DFT results

* Ni3B [Pnma], (010) surface, no spin: r²SCAN E_vac − E_F 4.28 eV
* AgTe₃ [Im3̄m, cubic], (211) slab: r2SCAN+rVV10 E_vac − E_F 4.81 eV
* Co₃Si [P6₃/mmc, hexagonal], (101̄0) slab: r²SCAN E_vac − E_F 4.73 eV
* K₄BaNb₅O₁₅ [C2/m, monoclinic], (010) slab: r²SCAN E_vac − E_F 2.63 eV
* Co₈Pt₃ [C2/m, monoclinic], (113) slab: r²SCAN E_vac − E_F 5.07 eV
* RhAg8 [I4/mmm], (411) surface: r²SCAN E_vac − E_F 4.34 eV
* TiV₅ [P1̄, triclinic], (112) slab: PBEsol E_vac − E_F 3.82 eV
* Mn₄Co₅Ga [P4/mmm, tetragonal], (101) slab: r²SCAN E_vac − E_F 3.91 eV